Computed values

DFT-HSE06 gives Cd2MnHgTe4 (cadmium manganese mercury telluride) in Pmm2, #25 a theoretical maximum bandgap in the neighbourhood of the Fermi energy of 1.419 eV, a theoretical gap between the highest occupied and lowest unoccupied levels of 1.419 eV and a highest spin moment of any atom of 4.601 μB. DFT-r2SCAN gives a substitutional lanthanum impurity at the strontium site (La_Sr) in Sr-Cu-In compound SrCuIn3 in I4mm, #107 (substitution level 1/5) a mean distance between the dopant and its 16 nearest neighbours of 3.597 angstrom and a ΔV/V (per-atom volumes) of -0.902 %.